| crystal | space group | method | remark | bulk modulus B0 [GPa] | experimental value |
|---|---|---|---|---|---|
| Y3Sc4GaN8 (yttrium scandium gallium nitride) | #47 | PET-OMat-S (machine-learned potential) | - | 172 | - |
| SrMg2P2 (strontium magnesium phosphide) | #164 | PET-MAD-S 1.6 (machine-learned potential) | - | 54 | - |
| Cs4RhAgC4 | P-3m1 | PET-OMat-S (machine-learned potential) | - | 28 | - |
| NbWAl6 intermetallic | #123 | PBEsol | - | 143 | - |
| InGaAlAs3 | P3m1 | PET-OMat-S (machine-learned potential) | - | 57 | - |
| Al2B2N3Sb | Amm2 | MACE-MPA-0 (machine-learned potential) | doubtful: it relaxed to a cell whose proportions differ from the given one's by over 8% | 77 | - |
| Al5P3As2 | #119 | PET-OMAD-S+D3(BJ) (machine-learned potential) | - | 81 | - |
| L12 NiAu3 | #221 | EAM (force field) | - | 164 | - |
| Ag6BSi2 | #189 | SevenNet-0 (machine-learned potential) | - | 68 | - |
| Cs | Im-3m | PBE | - | 2 | bulk modulus 2 GPa (measurement temperature between 1 and 300 K) |
| HfPbSi2N4O2 | #1 | SevenNet-l3i5+D3(BJ) (machine-learned potential) | - | 92 | - |
| BiSb3Si4O14 | R-3m | MACE-MPA-0+D3(BJ) (machine-learned potential) | - | 232 | - |